DFT results

Zr5Ti4Ir4 [I4/m], (110) surface, 14.9 Å film; HSE; D(E) averaged from about 0.2 eV below to about 0.2 eV above E_F 0.531 states/eV per atom
Sr₂NiCu, (101̄0) slab, about 7 Å thick (on the ordered crystal's own axes), with Ag for the outermost Cu; GGA-PBEsol (remark: doubtful); D(E) averaged from about 0.2 eV below to about 0.2 eV above E_F 0.727 states/eV per atom